Calculated properties

[r²SCAN] L1₁-ordered PtCu, ε_biax = +1.5% in the (11-20) plane: lowest optical phonon frequency at Γ (imaginary shown as negative) = 102.8 cm^-1
[HSE06] Sc2ZnIn [Fm-3m, #225], constrained to the Sc2ZnAl lattice: theoretical bandgap energy = 0.00 eV
[r²SCAN] TiRh2Cu [P4/mmm, #123]: bulk resistivity × MFP, basal plane = 8.163 10⁻¹⁶ Ω m², c-axis resistivity scaling figure of merit (ρ0λ) = 15.10 10⁻¹⁶ Ω m²
[HISS] Mo2Ru3Ni [P-6m2], +2.25% shear strain between [11-20] and [1-100]: theoretical bandgap energy = 0.00 eV